Calculated properties

PBE0-D3(BJ) run on gas-phase reaction BiH2(tBu) → BiH + isobutane (remark: not checked against measurements; the products need a change of spin) finished: activation enthalpy at 298 K (one step) = 141.3 kJ/mol, activation entropy at 298 K and 1 bar (one step) = 4 J/(mol K)
CCSD(T)//PBE0-D3(BJ) run on gas-phase reaction SiH3(NHEt) → SiH4 + HN=CHMe (remark: not checked against measurements) finished: activation enthalpy at 298 K (one step) = 320.5 kJ/mol
r2SCAN-D4//PBE0-D3(BJ) run on gas-phase reaction Al(OiPr)3 + H2S → Al(OiPr)2(SH) + iPrOH (remark: not checked against measurements; the saddle lies below the separated products; the reactants first form a complex; the barrier from the reactants' complex may be much higher) finished: activation enthalpy at 298 K (one step, from separated reactants) = -38.9 kJ/mol
PBE0-D3(BJ) run on gas-phase reaction TiCp(OMe)3 + H2 → TiCpH(OMe)2 + MeOH (remark: not checked against measurements) finished: activation enthalpy at 298 K (one step, from separated reactants) = 134.8 kJ/mol, activation entropy at 298 K and 1 bar (one step, from separated reactants) = -134 J/(mol K)
PBE0-D3(BJ)//ωB97X-D3(BJ) (ωB97X-V for some structures) run on the gas-phase oxidative addition Ru(cymene) + H2O → RuH(cymene)(OH), cymene: p-cymene (remark: the same calculation in ωB97M-V missed its lab check on activation energies) finished: activation enthalpy at 298 K (from separated reactants, singlet path) = 17.4 kJ/mol
r2SCAN-D4//ωB97X-D3(BJ) run on the gas-phase ligand exchange Nb(CH3)3Cl2 + SiH2Cl2 → Nb(CH3)2Cl3 + SiH2ClCH3 (remark: not checked against measurements) finished: activation enthalpy at 298 K (from separated reactants, singlet path) = 141.1 kJ/mol
ωB97M-V//PBE0-D3(BJ) run on the gas-phase reaction SiH2Cl2 → SiHCl + HCl (remark: this method missed its lab check on main-group barriers) finished: activation enthalpy at 298 K (one step) = 295.3 kJ/mol
r2SCAN-D4//PBE0-D3(BJ) run on gas-phase reaction GeMe4 + NH3 → GeMe3(NH2) + CH4 (remark: not checked against measurements; the barrier from the reactants' complex may be much higher) finished: activation enthalpy at 298 K (one step, from separated reactants) = 215.6 kJ/mol